Computed values

Within r²SCAN, ScCrPoO6 (P-31c) is found to have an average electron effective mass of 7.40 m₀. oxide argyrodite Li6O(PO4)Br was studied in r²SCAN, where its average electron effective mass equals 0.56 m₀.